{"formula": "Si: the Si(001) surface with 1 C and 2 H added, and 2 Si removed, structure 1a4b98", "xc": "PBEsol", "E − E_initial [eV]": -1.79}
{"formula": "HfO2: monoclinic HfO2 with 1 Ag, 1 C, 1 O and 1 H added, in charge state +2, structure ed7beb", "xc": "PBEsol", "E − E_initial [eV]": 2.12}